marcasite-type osmium ditelluride; r2SCAN+rVV10; E_f: -0.2 eV/atom
Ca2PdGe2 in C2/m, monoclinic; r²SCAN; crystal density: 5.06 g/cc; ΔE vs. competing phases: 2 meV atom⁻¹; cohesive energy: 4.00 eV/atom; total density of states (TDOS) at E_F: 0.35 per eV per atom